Simulation summary

Compound & System & Theory & r_Ir–C (bond cleaved in the reaction) [angstrom] & Mayer bond order (MBO) of the Ir–C bond cleaved during the reaction & r_Zn–C (bond cleaved in the reaction) [angstrom] & Mayer bond order (MBO) of the Zn–C bond cleaved during the reaction & Separation of the iridium and carbon atoms between which the reaction forms a bond [angstrom] & Mayer bond order (MBO) of the Ir–C bond created during the reaction \\
\hline
reactant complex (RC) for the ligand-exchange reaction Ir(CH2CHCH2)(CO)3 + Zn(C2H5)2 → Ir(C2H5)(CO)3 + Zn(CH2CHCH2)(C2H5) in the gas phase & calculated as a singlet & ωB97X-D3(BJ) & 2.15 & 1.83 & 1.98 & 1.01 & 4.00 & 0.00 \\